DFT results

Formula & Space group & System & Functional & Adsorption energy E_ads of CO calculated with the HSE06 hybrid functional [eV] \\
\hline
orthorhombic CrMg4LiF12 & P21212, no. 18 & (310) facet & the study of adsorption in HSE06 (starting from r2SCAN's structures) & -0.91 \\
Ag3CrF6 & R-3c & (01-12) surface & the study of adsorption in HSE06 (starting from r2SCAN's structures) & -0.68 \\